| compound | space group | functional | net magnetic moment [μB per atom] |
|---|---|---|---|
| Co2LuB2C | I4/mmm, tetragonal | r2SCAN | 0.00 |